Calculated properties

When ScTi<sub>2</sub>AlC (No. 123) is calculated with DFT-r2SCAN, the interband ε<sub>2</sub> at 0.5 eV is 3.9, the interband ε<sub>2</sub> at 0.75 eV is 7.8, the interband ε<sub>2</sub> at 1 eV is 9.5, the interband ε<sub>2</sub> at 1.25 eV is 11, the interband ε<sub>2</sub> at 1.5 eV is 14 and the interband ε<sub>2</sub> at 2 eV is 22. We ran DFT-r2SCAN on ScMgMo (P4/nmm) (remark: metallic, and in good metals electrons carry most of the heat) and found that its Pugh ratio (K/G) is 1.57, its longitudinal wave speed c<sub>L</sub> is 5.51 km/s, its transverse sound velocity is 3.24 km/s, its average elastic wave velocity v<sub>m</sub> is 3.59 km/s, its T<sub>Debye</sub> is 391 K and its theoretical minimum κ<sub>L</sub> is 0.90 W/(m K). We ran DFT-r2SCAN on La6Mg5Bi (Cmmm) and found that its shortest La–Mg bond length is 3.34 angstrom and its shortest La–Bi bond length is 3.43 angstrom. When Mg<sub>2</sub>GaAl<sub>3</sub> (No. 166) is calculated with DFT-r2SCAN, the unscreened free-carrier plasma energy ħω_p is 8.29 eV, the minimum unscreened ħω_p over polarizations is 8.01 eV, the lowest plasmon energy is 14.03 eV, the plasmonic quality factor −ε<sub>1</sub>/ε<sub>2</sub> at 633 nm is 1.1, the solar absorptivity of the opaque material is 16 % and the fraction of daylight transmitted by a 10-nm-thick film is 10 %. We ran DFT-r2SCAN on CaMg<sub>15</sub>In<sub>4</sub> (No. 123) and found that its energy width ΔE of the hyperbolic window is 0.00 eV and its mean imaginary part of the interband dielectric function from 800 to 2500 nm is 67. When Li₃Rh₂US₆ (C2/m) is calculated with DFT-r2SCAN, the calculated lowest direct bandgap is 0.16 eV and the calculated E<sub>gap</sub> with SO coupling is 0.00 eV. When NaScGe₂O₆ (C2/c) is calculated with DFT-r2SCAN, the electron DOS effective mass is 0.49 m0, the effective DOS N<sub>c</sub> (T = 300 K) is 8.7e+18 cm⁻³, the energy separation to the next conduction band is 1.32 eV, the m<sub>h</sub>* is 4.5 m0, the hole density-of-states effective mass is 4.6 m0 and the effective DOS N<sub>v</sub> (T = 300 K) is 2.5e+20 cm⁻³. We ran DFT-r2SCAN on Mn<sub>2</sub>Fe (No. 63) and found that its n(Mn 3d) per atom summed over filled states is 5.7, its occupied Mn 3d band centre relative to E<sub>F</sub> is -2.87 eV, its n(Fe 3d) per atom summed over filled states is 6.8 and its occupied Fe 3d band centre relative to E<sub>F</sub> is -2.56 eV. We ran DFT-r2SCAN on SrRhIrB<sub>2</sub> (No. 119) and found that its mean imaginary part of the interband dielectric function from 800 to 2500 nm is 24. We ran DFT-r2SCAN on KYP<sub>2</sub>S<sub>7</sub> (No. 14) and found that its shortest P–S bond length is 2.01 angstrom, its shortest Y–S bond length is 2.78 angstrom and its shortest K–S bond length is 3.27 angstrom. When tetragonal lanthanum oxide chloride (No. 129) is calculated with DFT-r2SCAN, the energy separation between the two highest valence bands is 0.00 eV. We ran DFT-r2SCAN on ZrNbCu<sub>2</sub>Si<sub>4</sub> (No. 99) and found that its n(Si 3p) per atom summed over filled states is 2.9 and its occupied Si 3p band centre relative to E<sub>F</sub> is -3.70 eV. We ran r2SCAN+rVV10 on Sr<sub>2</sub>NiPt (No. 160) and found that its mean Bader charge on strontium atoms is 0.94 e, its mean Bader charge on nickel atoms is -0.41 e and its mean Bader charge on platinum atoms is -1.47 e. We ran DFT-r2SCAN on TaMoC (No. 156) (remark: metallic, and in good metals electrons carry most of the heat) and found that its Pugh ratio (K/G) is 1.73, its longitudinal wave speed c<sub>L</sub> is 6.32 km/s, its transverse sound velocity is 3.61 km/s, its average elastic wave velocity v<sub>m</sub> is 4.01 km/s, its T<sub>Debye</sub> is 507 K and its theoretical minimum κ<sub>L</sub> is 1.4 W/(m K). When LiAuO<sub>2</sub> (No. 98) is calculated with r2SCAN shifted to the HSE06 gap, the direct absorption onset at α = 1 μm⁻¹ is 3.32 eV, the calculated onset–gap separation (E<sub>onset</sub> − E<sub>gap</sub>) is 0.08 eV, the direct absorption onset at α = 10 μm⁻¹ is 3.84 eV, the linear absorption coefficient (direct transitions, 589 nm) is 0.00 per μm and the theoretical maximum power conversion efficiency of a 0.5 μm thick solar cell from direct absorption is 2.1 %. When Rh<sub>2</sub>Zn<sub>5</sub>Ga (No. 55) is calculated with DFT-r2SCAN, the real permittivity ε′ at 633 nm is -5.3 and the ε<sub>2</sub> at 633 nm is 8.3.